Calculated properties

formula; space group; case; theory; remark; result
low-density amorphous structure of InGaZnO₄ at 5.53 grams per cubic centimetre; -; "O atom (neighbours Zn at 1.95 Å (which has 4 O), In at 2.08 Å (5 O), In at 2.08 Å (5 O); 3.44 Å from the defect) at an O vacancy holding one H (charge 0; as H on metal; the missing O was bonded to 3 In and 1 Ga; nearest metals In at 1.9 Å, Zn at 2.1 Å, In at 2.3 Å, Ga at 3.0 Å and Ga at 3.5 Å)"; r2SCAN; "not checked against measurements; a learned potential made the glass; this form is never the stable one in HSE06"; "isotropic ¹⁷O hyperfine coupling -50.4 MHz; principal ¹⁷O hyperfine value (smallest in size) -40.1 MHz; principal ¹⁷O hyperfine value (middle in size) -40.3 MHz; principal ¹⁷O hyperfine value (largest in size) -70.8 MHz"
P42/nmc tetragonal HfO₂, Gd on 12.5% of cation sites, compensating O vacancies on 3.12% of O sites; -; 0 GPa, Hf₂₈Gd₄O₆₂ quasirandom supercell, single configuration; r2SCAN; "not checked against measurements; the tetragonal cell is distorted, and is tetragonal only on average; the cell is held, and may deform if free"; mean optical permittivity 4.63
SiI2 adsorbed on Si-terminated TiSi(210) (axes b < c < a); -; -; rev-vdW-DF2; "this method missed its lab check; a bond is so stretched that an adsorbate may be little more than its pieces"; "adsorption energy (negative if bound) -3.01 eV; formation energy (against HI(g), SiH4(g) and H2(g)) -3.09 eV"
amorphous oxide with a metal composition of In:Ga:Zn = 1:4:1; -; "O atom (bonded to 2 In and 1 Ga; 3.07 Å from the defect) at interstitial H (charge +1; as a hydroxyl; nearest metals In at 2.4 Å, Ga at 2.5 Å, Ga at 2.6 Å, Ga at 2.8 Å and Ga at 3.0 Å)"; HSE06 on r2SCAN geometries; "such values missed their lab check; a learned potential made the glass"; quadrupole coupling C_Q of ¹⁷O 5.59 MHz
the reaction (Cp)* → CHCHCHCHCH* on Rh(111) precovered with 9.9 O per nm²; -; 1.01 nm² cell; RPBE//rev-vdW-DF2; "the layer rearranges into a higher form than its reference, and a lower one may exist; the search may have missed a lower arrangement of the layer"; "activation barrier from the adsorbed reactant 1.67 eV; reverse activation barrier from the adsorbed product 0.07 eV; energy of the transition state less that on the clean surface, both relative to the gas 2.19 eV"
P21/c monoclinic phase of ZrO₂ with Sc dopants on 12.5% of cation sites and Nb co-dopants on 12.5%; -; 0 GPa, Zr₂₄Sc₄Nb₄O₆₄ quasirandom supercell, single configuration; r2SCAN; not checked against measurements; "shortest edge of the pseudocubic cell 5.121 Å; middle edge of the pseudocubic cell 5.192 Å; longest edge of the pseudocubic cell 5.307 Å"
iridium monosilicide (IrSi); Pnma; (111)-oriented surface, outer planes as cut: Ir/Si2/Ir/Si at depths of 0.0/0.1/0.2/0.5 Å, axes: 5.6 × 3.3 × 6.3 Å; r2SCAN+rVV10//rev-vdW-DF2; not checked against measurements; surface energy 2.61 J/m²
GeAsSe; Pnna; N on Se's site; HSE06; not checked against measurements; "highest stable charge 1 e; lowest stable charge -1 e"
copper (Cu); Fm3̄m; 1/6[112̄](111) slip, biaxially stretched by 2% in the plane; PBEsol on r2SCAN geometries; not checked against measurements; "unstable stacking fault energy (relaxed only along the normal) 211 mJ/m²; fault energy after the whole slip (relaxed only along the normal) 55.1 mJ/m²"
gas-phase dissociative ionization e⁻ + ZnH(NHtBu) → ZnH⁺ + NHtBu + 2 e⁻; -; -; PBE0-D3(BJ)//ωB97X-D3(BJ); not checked against measurements; thermochemical threshold energy at 0 K 11.13 eV
pristine Mo(110) surface; -; "reaction AlMe* → Al* + Me* (further dissociation; following AlMe3 → AlMe2* + Me* and then AlMe2* → AlMe* + Me*; the grafted Al is bonded to four Mo of the surface), A = 1.12 nm² per surface cell"; transition-state theory on rev-vdW-DF2//r2SCAN+rVV10; not checked against measurements; "log10 of the rate constant of crossing the barrier in s⁻¹ (100 °C) 2.2; log10 of the rate constant of crossing the barrier in s⁻¹ (200 °C) 4.2; log10 of the rate constant of crossing the barrier in s⁻¹ (300 °C) 5.5; log10 of the rate constant of crossing the barrier in s⁻¹ (400 °C) 6.4"
clean TiN (100) facet; -; "reaction [C2H3O2]* + Ru(tmm)(CO)3 → [C2H3O2]Ru(tmm)(CO)2* + CO (Ru(tmm)(CO)3 = tricarbonyl(trimethylenemethane)ruthenium) at a full inhibitor layer of acetic acid (bound by AcOH → C2H3O2* + ½ H2; 5.6 per nm²), A = 1.78 nm² per cell"; optB88-vdW//r2SCAN+rVV10; "not checked against measurements; from a constrained structure, not a true saddle"; "transition-state energy (relative to the separated reactants) 3.56 eV; activation barrier (from the adsorbed state) 4.17 eV"